Calculated properties

According to SCAN, RbMgBiCl6 (#149) (P = 4.5 GPa) has a strong optical absorption onset E_onset at 10 μm⁻¹ of 4.366 eV, a R(589 nm) of 11.20 %, a 589 nm refractive index of 2.006, an extinction coefficient k at 589 nm of 0.000, a 193 nm refractive index of 1.212 and an extinction coefficient k at 193 nm of 0.998.
According to r2SCAN, Ti3W (#71) has a mean atomic volume of 17 A^3/atom.